{"compound": "tetragonal Mg6AgZn", "space_group": "#139", "method": "DFT-r2SCAN", "minimum magnesium–silver bond distance d_min [Å]": 2.84, "minimum magnesium–zinc bond distance d_min [Å]": 2.84, "dNN(Mg–Mg) [Å]": 3.12}
{"compound": "rhombohedral PbSn4S8", "space_group": "#166", "method": "r²SCAN+rVV10", "minimum tin–sulfur bond distance d_min [Å]": 2.61, "minimum lead–sulfur bond distance d_min [Å]": 2.92}
{"compound": "monoclinic KTl2In3Br6", "space_group": "#12", "method": "r²SCAN+rVV10", "minimum indium–bromine bond distance d_min [Å]": 3.11, "minimum potassium–bromine bond distance d_min [Å]": 3.13, "minimum thallium–bromine bond distance d_min [Å]": 3.28}
{"compound": "triclinic Zn2MnNbO6", "space_group": "#1", "method": "r²SCAN+U", "minimum manganese–oxygen bond distance d_min [Å]": 1.90, "minimum niobium–oxygen bond distance d_min [Å]": 1.91, "minimum zinc–oxygen bond distance d_min [Å]": 1.94}
{"compound": "monoclinic La6PtAu2N", "space_group": "#14", "method": "DFT-r2SCAN", "minimum lanthanum–nitrogen bond distance d_min [Å]": 2.57, "minimum lanthanum–platinum bond distance d_min [Å]": 2.91, "minimum lanthanum–gold bond distance d_min [Å]": 3.12}
{"compound": "orthorhombic CsGd2Cu3S5", "space_group": "#63", "method": "DFT-r2SCAN", "minimum copper–sulfur bond distance d_min [Å]": 2.21, "minimum gadolinium–sulfur bond distance d_min [Å]": 2.73, "minimum cesium–sulfur bond distance d_min [Å]": 3.43}
{"compound": "TlAgTeBr6", "space_group": "P312", "method": "r²SCAN+rVV10", "minimum tellurium–bromine bond distance d_min [Å]": 2.73, "minimum silver–bromine bond distance d_min [Å]": 2.85, "minimum thallium–bromine bond distance d_min [Å]": 3.23}
{"compound": "monoclinic HfTi2Ni2Pd2As4", "space_group": "#6", "method": "DFT-r2SCAN", "minimum nickel–arsenic bond distance d_min [Å]": 2.35, "minimum palladium–arsenic bond distance d_min [Å]": 2.42, "minimum titanium–arsenic bond distance d_min [Å]": 2.50, "minimum hafnium–arsenic bond distance d_min [Å]": 2.70}